Simulation summary

compound; symmetry; system; theory; result
Li8MnO6; R-3; -; r²SCAN; net spin moment 0.2 μB per atom
LaBiAl2O6; P-3m1; -; SevenNet-0 (machine-learned potential); B0 156 GPa
Fe6CoPt; P4/mmm; -3% uniaxial strain along [110], other dimensions held; revPBE; calculated electronic band gap 0.0 eV
WIr3O8; R-3; ε_biax = +2.4% in the (0001) plane, all other strains zero; PET-OMAD-S (machine-learned potential); "E_strained − E_unstrained 21.69 meV per atom; average in-plane normal stress (+ tensile, − compressive) 14.20 GPa"